Calculated properties

La2FeAlO6 (space group R-3, no. 148) (reaction: release_O2) was studied in the RPA on a reaction (on r²SCAN's orbitals, with some energies from r²SCAN+U) (remark: from its rivals), where its energy to give off O2 by the RPA equals 6.42 eV per molecule.